Zn2PtO4 in Imma by r2SCAN's harmonic phonons, and in part a learned potential's expansion of a structure that it relaxed and DFT didn't → zero-point shift of the gap, with r2SCAN's phonons -222 meV, shift of the gap at 300 K from the static crystal's, with r2SCAN's phonons -269 meV, change of the gap with temperature near 300 K, with r2SCAN's phonons -0.327 meV/K